Calculated properties

N_C-S_C in 4H-silicon carbide (4H phase, S = 1/2 center at the C h site and C k site, net charge 0 e, local symmetry close to Cs) was studied in r²SCAN on HSE06 geometries (remark: probably depends on the cell's size), where its net spin on all the C atoms equals 0.30 electrons, its net spin on all the N atoms equals 0.00 electrons, its net spin on all the S atoms equals 0.02 electrons and its net spin on all the Si atoms equals 0.68 electrons.
Within DD-PBE0 on HSE06 geometries, C on O's site next to Zr on Hf's site in monoclinic HfO2 [P21/c] (charge +3, spin 1/2, on the O site with 3 Hf at a mean 2.08 Å, about C1 symmetry) is found to have a net spin on all the C atoms of 0.54 electrons, a net spin on all the Hf atoms of 0.16 electrons, a net spin on all the O atoms of 0.29 electrons and a net spin on all the Zr atoms of 0.01 electrons.